Calculated properties

CdAlNpO6 [P-31c]
functional: r²SCAN
Np 5f PDOS per atom integrated over occupied states: 3.5
centre of gravity of the occupied Np 5f states with respect to the top of the valence band: -2.16 eV
O 2p PDOS per atom integrated over occupied states: 4.7
centre of gravity of the occupied O 2p states with respect to the top of the valence band: -2.51 eV